Calculated properties

r2SCAN meta-GGA gives sodium ozonide (space group P21) (ε_[001] = +1%, uniaxial) (remark: doubtful: two programs disagree under PBEsol) a shortest O–neighbor distance in the first coordination shell of 1.340 angstrom and a largest O–ligand distance in the first coordination shell of 1.351 angstrom.
r²SCAN+D3(BJ) predicts that Nb4S3Se5 (space group P3m1) (+2.4% uniaxial strain along [1-100]) has a DOS near E_F (about ±0.4 eV) of 0.707 states/eV per atom, a strain energy of 5.333 meV atom⁻¹ and a tension-positive uniaxial stress of 3.293 GPa.
r2SCAN meta-GGA predicts that TiRhAl2 (space group P4/mmm) has a cell volume per atom of 15 Å³ per atom.
DFT (PBEsol) predicts that stannite CZSiS (space group I-42m) has a compression modulus of 92 GPa.
MACE-MPA-0 (machine-learned potential) gives Sr2SnTe3Se (space group Ama2) a compression modulus of 23 GPa.
r2SCAN meta-GGA predicts that K2PtTe2 (space group Cmc21) has a lowest optical phonon frequency at Γ (imaginary shown as negative) of 12.54 cm^-1, a mean high-frequency relative permittivity of 6.192 and a zero-frequency electronic refractive index (directional average) of 2.488.
r2SCAN meta-GGA gives Sc3AgZn3Si2 (space group P-62m) a density of 5.397 g cm⁻³, an average nearest-neighbor distance of 2.623 angstrom, a unit-cell edge length a of 6.517 angstrom, a cell length c of 4.141 angstrom and a mean Ag-site bond distance (CN = 9) of 2.695 angstrom.
optB88-vdW predicts that Nb2SiGeSe2 (space group P-4m2) has a cell volume per atom of 20 Å³ per atom.